{"formula": "CoGe4Mn4Ni3", "sg": "Pm", "xc": "r2SCAN", "average atomic basin volume of manganese from Bader analysis [Å3]": 11.5, "average atomic basin volume of cobalt from Bader analysis [Å3]": 12.5, "average atomic basin volume of nickel from Bader analysis [Å3]": 12.6, "average atomic basin volume of germanium from Bader analysis [Å3]": 15.8}
{"formula": "IrNiPt6", "sg": "I4/mmm", "xc": "r2SCAN", "interband contribution to ε_2 at 3 eV": 12, "interband contribution to ε_2 at 5 eV": 4.8}
{"formula": "CaInIrSn", "sg": "C2/m", "xc": "r2SCAN", "Ir 5d orbital occupancy per atom": 8.3, "occupied Ir 5d band centre relative to E_F [eV]": -2.41, "In 5s orbital occupancy per atom": 1.2, "occupied In 5s band centre relative to E_F [eV]": -5.77, "In 5p orbital occupancy per atom": 2.4, "occupied In 5p band centre relative to E_F [eV]": -2.84}
{"formula": "La2NiAu3Sn4", "sg": "P-4m2", "xc": "r2SCAN", "distance between the nearest gold and tin atoms [Å]": 2.66, "distance between the nearest nickel and tin atoms [Å]": 2.66, "distance between the nearest lanthanum and nickel atoms [Å]": 3.45}